DFT results

* tetragonal Sr4BaS5 [I4/m]: PET-MAD-S 1.6 (machine-learned potential) compression modulus 51 GPa
* monoclinic C2H8AtN [C2/m]: rVV10 compression modulus 12 GPa
* cubic Cr3Sn [Pm-3n]: SevenNet-0 (machine-learned potential) compression modulus 223 GPa
* rhombohedral V2WCr2 [R-3m]: MACE-MPA-0 (machine-learned potential) compression modulus 275 GPa
* orthorhombic MoNi5 [Cmmm]: EAM (force field) compression modulus 162 GPa
* orthorhombic CdMg3O4 [Pmm2]: MACE-MPA-0 (machine-learned potential) compression modulus 96 GPa
* monoclinic Sb2AsTe [C2/m]: DFT (r2SCAN) compression modulus 62 GPa
* monoclinic Cs2SrSnGeTe4 [Cm]: SevenNet-0 (machine-learned potential) compression modulus 13 GPa